[r²SCAN] Ir4Mg3Si (I4/mmm): volumetric mass density = 12.91 g cm⁻³, mean distance to the closest neighbouring atom = 2.600 Å, unit cell dimension a = 4.269 Å, c = 12.28 Å, mean radius of the first coordination shell around the magnesium site = 2.777 Å
[PBEsol] Zn2Fe3Ge (R-3m, #166): volumetric mass density = 8.017 g cm⁻³, mean distance to the closest neighbouring atom = 2.472 Å, unit cell dimension a = 4.850 Å, c = 11.31 Å, average distance from the Zn site to its 16 nearest neighbors = 2.830 Å